DFT results

Formula & Space group & System & Functional & Remark & Density of states within about 0.4 eV of the Fermi energy [states/eV per atom] \\
\hline
YAl2 & Fd-3m & neutral Y vacancy, 48-atom cell & DFT-PBE & doubtful: the average over energy may be far from the value at the Fermi level itself, and can even change the other way & 0.512 \\
FeS & - & atomically thin sheet & DFT (LDA) & - & 0.537 \\